Calculated properties

When (cyclopentadienyl)tris(dimethylamido)hafnium adsorbed on a full inhibitor layer of (dimethylamino)trimethylsilane (bound by SiMe3(NMe2) + H* → SiC3H9* + C2H7N; 2.8 per nm²) on amorphous SiO2 with 4.1 OH per nm² (1.45 nm² cell, gas at 10 Pa) is calculated with transition-state theory on optB88-vdW//r2SCAN+rVV10 (remark: not checked against measurements; one patch of a glass that a learned potential made; the slab has a lower form; with estimated vibrations), the log10(equilibrium coverage) of the molecularly adsorbed species at 250 °C, as a fraction of sites and with reactions neglected is -7.2.